Computed values

crystal & symmetry & system & functional & remark & result \\
\hline
Ga$_8$N$_5$P$_3$ & P3m1 & - & GGA-PBEsol & - & softest optical mode frequency at q = 0 (negative if unstable) 44.99 cm⁻¹ \\
Ca$_2$IO$_6$Tl & R3 & - & HSE & - & computed band gap 3.88 eV \\
In$_{2}$GaAlP$_{4}$ & #156 & - & GGA-PBEsol & - & softest optical mode frequency at q = 0 (negative if unstable) 46.07 cm⁻¹ \\
Pb4Se2TeS & Cm & - & GGA-PBEsol & - & shear modulus (VRH average) 29.03 GPa; VRH-averaged elastic modulus E 73.46 GPa; highest Gamma-point phonon wavenumber of the calculated cell 172.4 cm⁻¹; energy of mixing ΔE$_{mix}$ (reference states: Pb$_2$SeTe and Pb$_2$SeS, both in space group C2/m) 5.552 meV per atom; VRH Poisson's ratio 0.265; longitudinal sound speed in the polycrystalline material 3.319 km s⁻¹ \\
AlC$_4$Hf$_2$Ti & Pmmm & - & AM05 & - & V/N 11.2 Å^3/atom \\
AgGaPdPt & Cmm2 & - & HSE & - & computed band gap 0.00 eV \\
Hf$_2$Si$_6$W & C222 & - & rSCAN & - & V/N 15.1 Å^3/atom \\
Cd$_2$In$_2$S$_8$Zn$_3$ & F222 & - & DFT-LDA & - & V/N 21.9 Å^3/atom \\
TaW2Cr & Imm2 & - & GGA-PBEsol & - & bulk modulus 276 GPa \\
AgGaSrZn$_2$ & I4mm & - & rev-vdW-DF2 & - & computed band gap 0.00 eV \\
Rb2PtTe2 & Immm & - & HSE & - & computed E$_g$^dir 2.257 eV \\
MoSTe & Cm & +3% uniaxial strain along [010] & r2SCAN+D3(BJ) & without LO-TO splitting & highest optical phonon frequency at Γ 409 cm⁻¹ \\